Formula  Case  Method  Remark  Clamped static relative permittivity perpendicular to the c axis  ε_33^S (static)
wurtzite GaN doped with 4.17% Gd on the cation sites  unstressed, disorder represented by a single Ga46Gd2N48 quasirandom cell  HSE06 hybrid DFT  not checked against measurements  9.59  10.72
wurtzite AlN with In on 8.33% of the cation sites and Y on 8.33% of the cation sites  stress-free, one quasi-random Al40In4Y4N48 cell  r2SCAN+rVV10  -  8.79  10.44